We ran r2SCAN on Zr2GaSe3S (C2/m, No. 12) (remark: doubtful: it includes the strain energy of another functional's geometry) and found that its mixing energy relative to Zr2GaSe4 and Zr2GaS4 in the P2/m structure is 3.583 meV atom⁻¹.